DFT results

| Crystal | Case | Method | Remark | Result |
|---|---|---|---|---|
| amorphous Ga-Zn mixed oxide with a molar Ga-to-Zn ratio of 5:1 | O atom (neighbours Ga at 1.83 Å (which has 4 O), Ga at 1.92 Å (5 O), Ga at 2.05 Å (5 O)), defect-free, quenched sample 6, 1 eV broadening, energy scale calibrated to ZnO's measured peak | LAK with a full core hole on r2SCAN geometries | not checked against measurements; a learned potential made the glass | peak cross-section of the O K-edge absorption (1st of 3 peaks) 1.26 Mb; peak cross-section of the O K-edge absorption (2nd of 3 peaks) 0.53 Mb; peak cross-section of the O K-edge absorption (3rd of 3 peaks) 0.57 Mb |
| Si(111), with one OH on each top Si atom | ordered monolayer of the aminosilane C12H29NSi (O-H* + R-SiMe2(NMe2) → O-SiMe2R* + HNMe2, R = octyl) | BEEF-vdW on rev-vdW-DF2 geometries | not checked against measurements; a small difference, which magnifies errors | reaction energy per added molecule (on going from 2.23 to 2.61 per nm², negative if favourable) -1.0 eV |
| Si-N bond breaking by acid hydrolysis (H3O⁺ in water, Si3N4 cluster model Si(NH2)2(OH)-NHSiH3) | 2 further explicit waters, etchant at 1 mol/L, associative path | PBE0-D3(BJ)/SMD//B3LYP-D4 | this method missed its lab check; the change with temperature is unreliable; probably overstates the barrier, as another protonated group would leave first; ωB97M-V's Si-N barriers are far below those from measured etch rates | log10 of the Eyring rate per bond in s⁻¹ (80 °C, 1 mol/L of etchant) 4.4; log10 of the Eyring rate per bond in s⁻¹ (160 °C, 1 mol/L of etchant) 5.7 |
| tantalum solute at the Σ9 (114)[1-10] coincidence-site-lattice symmetric tilt boundary in bcc tungsten | substituting for W 2.7 Å from the boundary plane, one solute atom per 0.85 nm² | r2SCAN | this method missed its lab check | segregation energy from a substitutional site in bulk W (negative if bound) 0.00 eV |
| the aqueous cleavage of the Si-O bond of Si(CH3)(OH)2-OSiH3 (a cluster model of a low-k organosilicate) by H3PO4 | no further explicit waters, etchant at 1 mol/L, direct path with no adduct | ωB97M-V/SMD//B3LYP-D4 | this method missed its lab check; the change with temperature is unreliable | Gibbs energy barrier at 80 °C (largest rise from the reactants or any minimum reached first) 109.5 kJ/mol; log10 of the Eyring rate per bond in s⁻¹ (80 °C, 1 mol/L of etchant) -3.3; Gibbs energy barrier at 160 °C (largest rise from the reactants or any minimum reached first) 124.7 kJ/mol; log10 of the Eyring rate per bond in s⁻¹ (160 °C, 1 mol/L of etchant) -2.1 |
| c-In2O3 | N-Zn pair (N_{O}–Zn_{In}), charge -1, spin 1/2, on the In site with 6 O at a mean 2.19 Å, about C1 symmetry | DD-PBE0 on HSE06 geometries | - | net spin on all the In atoms -0.01 electrons; net spin on all the N atoms 0.89 electrons; net spin on all the O atoms 0.11 electrons; net spin on all the Zn atoms 0.02 electrons |
| bare cubic TaN(100), distorted | C atom (bonded to N and 5 Ta of the surface) of reacted CF (split into C (on N and Ta) and F (on Ta)), coverage 0.65 per nm² | RPBE ΔSCF on r2SCAN+rVV10 geometries | not checked against measurements; the thin slab distorts; the surface is metastable, as it has a lower form; the slab is probably too thin, so it may be 0.4 eV off; other products may be lower | core-level C 1s binding-energy shift (relative to C bonded to 4 H in gaseous CH4, after adding the adsorbate-free surface's work function) -3.45 eV |
| the reaction SiH3I* → SiH2I* + H* on Si-terminated HfSi(210) (axes b < c < a) | - | rev-vdW-DF2 | the barrier may be far too high, as the path may not begin at the reactant's lowest pose; it probably has a faster way to split | Si-H distance in the transition state (breaking bond) 1.98 Å; magnitude of the transition state's imaginary frequency (rigid slab) 343 cm-1; net Bader charge on the adsorbate in the transition state -0.85 e; zero-point correction to the forward barrier -0.07 eV |